First-principles data

Task: estimate the ωB97M-V/SMD//B3LYP-D4 with no outer waters result for the neutral complex [MoO(OH)3(H2O)] in water (distorted trigonal bipyramidal, doublet).
Answer: WBI for the terminal Mo–oxo bond 1.79, lowest Mo–OH Wiberg bond index 0.72, largest Wiberg index between molybdenum and any coordinated OH⁻ 0.76 and Wiberg bond index (WBI) of the Mo–water bond 0.29

Task: estimate the ωB97M-V/SMD//B3LYP-D4 with no outer waters result for the aqueous conversion of [HfCl2(OH)2(H2O)2] (distorted octahedral, singlet) to [HfCl2(OH)2(H2O)3] (capped octahedral, singlet) (balancing H2O in the liquid state) (remark: not checked against measurements).
Answer: change in standard Gibbs free energy at 25 °C 26.2 kJ/mol

Q: What does transition-state theory on rev-vdW-DF2//r2SCAN+rVV10 give for Mo(CO)6 adsorbed on a full inhibitor layer of (dimethylamino)trimethylsilane (bound by SiMe3(NMe2) + H* → SiC3H9* + C2H7N; 2.7 per nm²), less one molecule per cell, on amorphous Al2O3 with 7.2×10¹⁴ OH/cm² (lateral cell area: 1.11 nm²) (remark: not checked against measurements; one patch of a glass that a learned potential made; the slab has a lower form; with estimated vibrations)?
A: The Arrhenius desorption activation energy of the intact molecule at 250 °C is 0.38 eV, the 150 °C rate constant for desorption as the intact molecule, as log10(k/s⁻¹) is 11.8 and the 250 °C rate constant for desorption as the intact molecule, as log10(k/s⁻¹) is 12.7.

Task: estimate the r2SCAN+rVV10 result for charge-compensated Y/Sc co-doped polar orthorhombic ZrO2 (Pca2_1) with Y on 6.25% and Sc on 6.25% of cation sites and vacancies on 3.12% of O sites (stress-free boundary conditions, one quasirandom Zr28Y2Sc2O62 simulation cell, whole-cell polarization switching that swaps polar and spacer layers) (remark: not checked against measurements; a more distorted form of the stress-free polar phase is lower).
Answer: switching barrier Eb 20.1 meV per formula unit, energy offset of the reversed-polarization state from the starting state, without dopant migration 16.6 meV per formula unit and spontaneous polarisation along c, taken as half the switched charge 41.6 μC cm⁻²

Task: estimate the HSE06 result for Te adatom on free-standing monolayer 2H-MoTe2 (remark: the defect holds the carrier little better than the perfect sheet does; a charge is only barely stable; such values missed their lab check).
Answer: acceptor level (0/1-) above Ev 1.52 eV, acceptor level (0/1-) below Ec 0.05 eV and absolute (0/-1) transition level (vacuum level = 0) -3.70 eV

Q: What does rev-vdW-DF2 give for the elementary step *WOF4 + *AlH3 → *AlH3F + *WOF3 on the W(110) surface (remark: this method puts whole depositions too far uphill)?
A: The ΔE_rxn (species adsorbed separately) is -1.72 eV.

Q: What does rev-vdW-DF2 give for BH2Cl_ads on molybdenum (321) (remark: some starts fell apart, so it may be short-lived)?
A: The change in zero-point energy upon adsorption is 0.03 eV, the Bader charge on the adsorbate (net) is -0.78 e, the change in work function due to adsorption of one adsorbate per 1.11 nm² is 0.03 eV and the maximum harmonic vibrational wavenumber of the adsorbate is 2056 cm-1.

Q: What does r2SCAN + spin-orbit coupling give for rock salt hafnium monocarbide (after r2SCAN structural relaxation)?
A: The average Fermi velocity is 7.16 ×10⁵ m/s.

Q: What does r2SCAN+rVV10 give for the reaction H* + H* → H2(g) (recombinative desorption) at the two atoms of one dimer (C-H and C-H) on H-covered diamond(001)-2×1 (1.01 nm² slab cell) (remark: its electronic state is in doubt; the saddle may be that of another motion)?
A: The E_ZPE(TS) − E_ZPE(initial state) is -0.33 eV.

Task: estimate the r2SCAN+rVV10 result for initially bare Ru(10-10), after adsorbing 26.2 O per nm² (0.92 nm² cell) (remark: a rebuilt layer, which a real surface needn't reach; from a provisional projection; r2SCAN+rVV10's magnetism here may be an artefact).
Answer: average back-bond ICOHP to Ru before surface modification (bonds that stay intact, surface Ru that receives 1 added O) -1.43 eV and avg. ICOHP (Ru–Ru back bonds, intact), after modification, surface Ru bound to 1 added O -1.55 eV

Q: What does scalar-relativistic CCSD(T) give for an isolated neutral N–Si atom pair (energies in the center-of-mass system, collision at zero impact parameter, lowest state found) (remark: not checked against measurements)?
A: The closest-approach distance at 1 eV is 1.228 Å, the closest-approach distance at 3 eV is 1.187 Å, the closest-approach distance at 10 eV is 1.090 Å, the closest-approach distance at 30 eV is 0.941 Å, the closest-approach distance at 100 eV is 0.700 Å and the closest-approach distance at 300 eV is 0.4827 Å.

Q: What does PBE0-D3(BJ)//ωB97X-D3(BJ) give for the dissociation of SiClBr2 into SiBr2 and Cl in the gas phase (remark: not checked against measurements)?
A: The bond cleavage energy at 0 K is 3.01 eV.